Compound  Symmetry  Theory  Remark  Result
copper iron antimonide (CuFeSb)  P4/nmm  PET-OMat-S (machine-learned potential)  -  E_form 0.04 eV per atom
niobium molybdenum chromium oxide (NbMo2CrO6)  R3  r²SCAN  doubtful  total magnetic moment per atom 0.10 μB per atom